Simulation summary

formula & space group & case & method & result & experiment \\
\hline
CuCd$_2$InS$_4$ & I-42m & - & DFT (r2SCAN) & density 4.75 g/cm³; energy above competing phases 11 meV/atom; cohesive energy 3.25 eV/atom & - \\
orthorhombic Ni$_2$Ge & - & - & DFT (r2SCAN) & net magnetic moment 0.00 μB per atom & - \\
TaRe & Pm-3m & - & DFT (r2SCAN) & density 18.84 g/cm³; energy above competing phases -107 meV/atom; cohesive energy 8.26 eV/atom; states at Fermi level 0.21 per eV per atom & - \\
NiAsO$_3$ & R3 & start: HSE06 & spin-polarised G₀W₀@HSE06 (with r²SCAN+U's spin-orbit coupling added) & band gap by G0W0 from HSE06 with spin-orbit coupling 4.01 eV; splitting of the conduction edge between the spins by G0W0 from HSE06 with spin-orbit coupling 0.00 eV; margin from the conduction edge up to the lowest empty d level by G0W0 from HSE06 with spin-orbit coupling 0.53 eV & - \\
Cs$_3$OI & P6$_3$/mmc & - & r²SCAN+rVV10 & formation energy -1.50 eV per atom & - \\
CuCrZrSe$_4$ & Imma & (011)-oriented surface & DFT (r2SCAN) & surface energy 0.56 J/m² & - \\
Ti$_2$B$_3$ & Cmcm & - & DFT (r2SCAN) & density 4.56 g/cm³; energy above competing phases 1 meV/atom; cohesive energy 6.62 eV/atom; states at Fermi level 0.27 per eV per atom & - \\
BaSn$_3$S$_4$ & Pm & - & DFT (r2SCAN) & bulk modulus 35 GPa & - \\
CaPbAl$_4$O$_8$ & Imm2 & (211)-oriented surface & DFT (r2SCAN) & surface energy 1.47 J/m² & - \\
monoclinic K$_3$YF$_6$ & - & - & diffusion Monte Carlo on cohesion (with LDA's fixed nodes, against r²SCAN) & correction by diffusion Monte Carlo to the cohesive energy 0.00 eV per atom & - \\
AgFe$_2$Mo$_3$O$_{12}$ & P-1 & - & r²SCAN+U & shear modulus 26 GPa; Young's modulus 66 GPa & - \\
AcAs & Fm-3m & - & DFT (r2SCAN) & formation energy -1.78 eV per atom & - \\
Ta$_4$AlC$_3$ MAX phase & - & - & OFR2 & density 12.86 g/cm³; states at Fermi level 0.34 per eV per atom & density 13.18 g/cm³ \\
NaAcS$_2$ & I4$_1$/amd & - & r²SCAN+rVV10 & net magnetic moment 0.00 μB per atom & - \\
stillwellite-type BaBPO$_5$ & - & - & r²SCAN0 & net magnetic moment 0.00 μB per atom & - \\
Cr & Pm-3n & - & DFT (r2SCAN) & density 7.54 g/cm³; energy above competing phases 355 meV/atom; cohesive energy 3.13 eV/atom; states at Fermi level 0.46 per eV per atom & density 7.152 g/cm³ (Cr3Si type); Cr (bcc, Im-3m): cohesive energy 95 kcal/mol (heat of sublimation) \\